Calculations on the reaction PH3(g) + Cl* → PH2* + HCl(g) (exchange with a surface group; the two bonds swap partners) at a surface Si atom on chlorine-passivated silicon (001) surface with 2×1 periodicity (2.36 nm² slab cell) with rev-vdW-DF2//r2SCAN+rVV10 (remark: not checked against measurements) yield an activation barrier relative to the adsorbed state of 0.92 eV, an ETS relative to separated reactants of 0.80 eV and a reverse barrier relative to an intermediate state of 0.10 eV.

Calculations on the reaction O-H* + AsH3 → O-AsH2* + H2 on methyl-functionalized amorphous SiO2 (model of SiOCH) with 2.8 Si-CH3/nm² and 1.4 OH/nm² (lateral cell area: 1.45 nm²) with rev-vdW-DF2//r2SCAN+rVV10 (remark: r2SCAN+rVV10 missed its lab check on barriers; one patch of a glass that a learned potential made; the slab may have a lower form) yield an activation energy from the adsorbed state of 2.53 eV and an ETS relative to the separated reactants of 2.17 eV.